DFT results

At the HSE06 level, La10ZnAgPb6 (P-31m) shows a calculated band-gap energy of 0.00 eV. At the r²SCAN level, orthorhombic SrCuInSeS2 (No. 36) shows a hole effective mass m_h* harmonically averaged over directions of 0.811 m₀ and an enthalpy of mixing ΔH_mix from the Cmcm end members SrCuInS3 and SrCuInSe3 of -4.11 meV/atom. At the PBEsol+DMFT level, Sc substituting for Sr in Sr2TiTaO6 (Fm-3m) (1 in 8) shows a largest lasting magnetic moment of any d shell in the paramagnetic regime of 0.208 Bohr magnetons and a maximum equal-time d-shell moment of 1.291 Bohr magnetons. According to r²SCANh, monoclinic ordered In0.2Al0.8As0.2Sb0.6P0.2 (No. 8) has a calculated band-gap energy of 1.65 eV. At the MACE-MPA-0 (machine-learned potential) level, monoclinic ZrTi2Pt2NiGe3 (No. 8) shows a G_H of 58.60 GPa, a polycrystalline Young's modulus (Hill) of 155.9 GPa, a maximum phonon frequency at Γ (simulation cell) of 248.4 cm⁻¹, an enthalpy of mixing ΔH_mix from the Imm2 end members Ti3Pt2NiGe3 and Zr3Pt2NiGe3 of 5.978 meV/atom, a ν_VRH of 0.331 and a longitudinal wave velocity of the polycrystalline aggregate of 5.115 km s⁻¹. According to PBEsol, cubic MgBeHg6S8 (No. 216) has a hole effective mass m_h* harmonically averaged over directions of 0.803 m₀ and an enthalpy of mixing ΔH_mix from the P-43m end members BeHg3S4 and MgHg3S4 of 16.74 meV/atom. At the HSE06+SOC level, a 2D slab of ordered W0.5Mo0.5S0.5Se1.5 (remark: doubtful) shows a conduction band minimum below the vacuum level of 3.93 eV. According to LDA, rhombohedral Ca4Ag2AuBi (No. 166) has a DOS within ~0.4 eV of E_F of 0.523 states/eV per atom. According to r²SCAN, RhGa4 (P-421c) has a unit-cell edge length a of 4.950 Å, a c-axis length of 6.558 Å, a crystal density of 7.889 g/cm3, a mean NN distance of 2.538 Å and a minimum interatomic distance of 2.538 Å. According to PBEsol, the (11-20) rhombohedral Hf2CSn surface (No. 160) (6.6 Å film) has a DOS within ~0.2 eV of E_F of 0.753 states/eV per atom. At the HSEsol level, the (001) surface of MgPd2As (Pnma) (8.4 Å film) (remark: doubtful: it includes the strain energy of another functional's geometry) shows a surface energy σ of 1.15 J/m^2. At the r²SCAN level, Mn4VPtC2 (Immm) (remark: doubtful: the cell and its end members may not have kept one structure) shows an enthalpy of mixing ΔH_mix from the Immm end members V5PtC2 and Mn5PtC2 of 186.0 meV/atom. At the r²SCAN level, monoclinic Ga6NP3As2 (No. 6) shows a unit-cell edge length a of 6.582 Å, a cell length b of 3.806 Å, a c-axis length of 9.287 Å, a crystal density of 4.819 g/cm3, a mean NN distance of 2.239 Å and a conventional unit cell angle β of 90.31 deg. At the HSEsol level, cubic BaSrPdAg (No. 216) shows a DOS within ~0.4 eV of E_F of 0.469 states/eV per atom. According to TM, a slab model of the (001) surface of YRuSn2 (about 11 Å thick (on the ordered crystal's own axes)) has a DOS within ~0.2 eV of E_F of 0.555 states/eV per atom. According to rev-vdW-DF2, the (001) surface of Ta3Nb8 (C2/m) (6.2 Å film) has a DOS within ~0.2 eV of E_F of 1.092 states/eV per atom. According to r²SCAN+D3(BJ), the (010) monoclinic ordered In0.5Ga1.5NAs surface (No. 8) (3.6 Å film) has a conduction band minimum below the vacuum level of 3.33 eV. According to PBEsol, Ca2Mg3Ga (R-3m) has a bulk modulus B_0 of 35 GPa. At the r²SCAN level, neutral interstitial Cu in orthorhombic ordered Cd0.125Zn0.875Se0.25Te0.75 (No. 25) (32-atom cell) shows a maximum host-atom displacement of 0.238 Å. According to HISS, an Al-on-Ge substitution in orthorhombic Ta2Ge (No. 62) (1 in 8) has a DOS within ~0.4 eV of E_F of 0.254 states/eV per atom. At the MACE-MPA-0 (machine-learned potential) level, a neutral Cu vacancy in Mn2CuGe (P4/mmm) (32-atom cell, from the pure elements) shows an energy of formation of 0.90 eV. At the r²SCAN level, a neutral Pt-on-Pd antisite defect (site 2 of 7) in orthorhombic PtPd14Bi (No. 38) (32-atom cell) shows a DOS within ~0.4 eV of E_F of 1.446 states/eV per atom. At the r²SCAN level, the (110) tetragonal Mg5LaAg4 surface (No. 123) (9.3 Å film) shows a work function of 3.71 eV. According to PBEsol, tetragonal ordered HgGe0.5Si0.5P2 (No. 82) has a bulk modulus B_0 of 80 GPa.